Calculated properties

Ta₅Au₃ in #123 was studied in rev-vdW-DF2, where its formation energy per atom equals -0.1 eV/atom.
Within PBEsol, TaNb₄TiC₃ in #8 is found to have a formation energy per atom of -0.6 eV/atom.
CsKZn₂P₂ in #164 was studied in PET-OMat-S (machine-learned potential), where its formation energy per atom equals -0.4 eV/atom.
Within WC, TiMoCN in #160 (remark: doubtful: it includes the strain energy of another functional's geometry) is found to have a formation energy per atom of -1.0 eV/atom.
Within MACE-MPA-0 (machine-learned potential), Ce₂PdRh₅B₂ in #139 is found to have a formation energy per atom of -0.7 eV/atom.
Sr₂Cu₂CoO₂S₂ in #139 was studied in MS0 (remark: doubtful: it includes the strain energy of another functional's geometry), where its formation energy per atom equals -1.4 eV/atom.
BaNa₂HfSe₄ in #121 was studied in HSE06, where its formation energy per atom equals -1.6 eV/atom.
Within r2SCAN, Co₄Al₃ in #139 is found to have a formation energy per atom of -0.3 eV/atom.
Within HSE06, La₂ScGaO₆ in #12 is found to have a formation energy per atom of -3.2 eV/atom.
Within LDA, Li₈Ag in #139 (remark: doubtful: it includes the strain energy of another functional's geometry) is found to have a formation energy per atom of -0.1 eV/atom.
YMnNiGe₂ in #119 was studied in PET-OMat-S (machine-learned potential), where its formation energy per atom equals -0.6 eV/atom.
HfV6P4 in P-6m2 was studied in LDA (remark: doubtful: it includes the strain energy of another functional's geometry), where its formation energy per atom equals -0.9 eV/atom.
Within MS2, TaNb₂Ni₂Al₇ in #8 (remark: doubtful: it includes the strain energy of another functional's geometry) is found to have a formation energy per atom of -0.3 eV/atom.
Bi₅SbS₄Te₅ in #156 was studied in rev-vdW-DF2, where its formation energy per atom equals -0.3 eV/atom.
ZnIn₂GeO₆ in #164 was studied in r2SCAN+D3(BJ), where its formation energy per atom equals -1.4 eV/atom.
Al4N3As in Cm was studied in PET-OMat-S (machine-learned potential), where its formation energy per atom equals -0.8 eV/atom.
Within r2SCAN+rVV10, Ti5Cu4Al in P4/mmm is found to have a formation energy per atom of -0.1 eV/atom.
Ti₅Mo in #164 was studied in HSE06, where its formation energy per atom equals 0.1 eV/atom.
Within HSE06, Nb₃AlN₂ in #194 is found to have a formation energy per atom of -0.8 eV/atom.
CoPd2Ni3GeSi5 in Pmm2 was studied in PBEsol, where its formation energy per atom equals -0.5 eV/atom.
Within HSE06, Na₂Zn₂BiAs in #115 is found to have a formation energy per atom of -0.2 eV/atom.
MnCo2Pd4Pt in Fmm2 was studied in MACE-MPA-0 (machine-learned potential), where its formation energy per atom equals -0.1 eV/atom.
Sc5BiSiSe3S2 in Cm was studied in r2SCAN+rVV10 (remark: doubtful: it includes the strain energy of another functional's geometry), where its formation energy per atom equals -1.5 eV/atom.
BaSrScSbO₆ in #146 was studied in MACE-MPA-0 (machine-learned potential), where its formation energy per atom equals -2.8 eV/atom.
Within PBEsol, Sr₂ZnGa in #160 is found to have a formation energy per atom of -0.3 eV/atom.
HfTaSnS6 in Cm was studied in HSE06+D3(BJ) (remark: doubtful: it includes the strain energy of another functional's geometry), where its formation energy per atom equals -1.2 eV/atom.
Sr₂HfZrP₄ in #74 was studied in PBEsol, where its formation energy per atom equals -1.1 eV/atom.
Ru₄PtGa₅ in #123 was studied in PBEsol, where its formation energy per atom equals -0.4 eV/atom.
TaV2Cr4Mo in Pmmm was studied in r2SCAN, where its formation energy per atom equals 0.1 eV/atom.
Within AM05, YRh₂GaPb in #129 (remark: doubtful: it includes the strain energy of another functional's geometry) is found to have a formation energy per atom of -0.5 eV/atom.
V2Se3 in C2/m was studied in vdW-DF2 (remark: doubtful: it includes the strain energy of another functional's geometry), where its formation energy per atom equals -0.5 eV/atom.
Within r2SCAN, Sr₄Zn₃Si in #25 is found to have a formation energy per atom of -0.3 eV/atom.